DFT results

r2SCAN linear response run on Mn5Co8Ge3 (Pm-3m), transition: Curie finished: mean-field Curie temperature by linear response = 1204 K, Curie-Weiss temperature by linear response = 1009 K, magnon bandwidth by linear response = 634 meV, spin-wave stiffness by linear response = 521 meV Å²
PBE linear response, mean field run on Sc2MnGa6 (Fm-3m), transition: Curie finished: mean-field Curie temperature by linear response = 678 K